Computed values

- Yb2CN2O2 (space group P-3m1), Se substituting for N, 1 in 8: r2SCAN meta-GGA (remark: doubtful) energy of substitution 1.24 eV